Simulation summary

Crystal; Symmetry; Case; Method; Calculated band gap [eV]
GdLaPd4; F-43m; +1% biaxial strain in the (001) plane; GGA-PBEsol; 0.00
thortveitite-type In₂Si₂O₇; -; (100) plane strained biaxially by +3%; HSE06@PBE; 4.62